At the MS1 level, TaFeNi2 (P4/mmm, no. 123) shows a density of states within about 0.2 eV of the Fermi energy of 0.368 states/eV per atom, an average Fermi velocity of 2.574 10⁵ m/s, a DOS spin polarization near E_F of -80.97 % and a largest local magnetic moment (spin contribution) of 1.280 Bohr magnetons.